With HSE06 on r2SCAN geometries, we obtain for 90° Shockley partial dislocation with an Cr interstitial in cubic silicon in #227 (Burgers vector 1/6⟨112⟩, line along ⟨110⟩, glide plane (111), core structure: glide set, with the single-period reconstruction, one defect per 15.4 Å of line) (remark: the same calculation in r2SCAN missed its lab check; the clean core has a lower form, which was corrected for) a segregation energy to the dislocation with EF at VBM + 0.1 eV, sign chosen so that positive means attraction of 0.47 eV and a segregation energy to the dislocation with EF at VBM + 0.98 eV, sign chosen so that positive means attraction of 0.61 eV.
With HSE06 on r2SCAN geometries, we obtain for indium on the silicon sublattice at the Si core of a basal 30° Shockley partial in hexagonal silicon carbide in #186 (4H polytype, Burgers vector 1/3⟨1-100⟩, line along ⟨11-20⟩, glide plane (0001), core structure: glide set, with its core atoms paired along the line, one defect per 12.3 Å of line) (remark: the same calculation in r2SCAN missed its lab check in Si) a segregation energy to the dislocation with EF at VBM + 0.72 eV, sign chosen so that positive means attraction of 1.80 eV and a segregation energy to the dislocation with EF at VBM + 2.96 eV, sign chosen so that positive means attraction of 0.74 eV.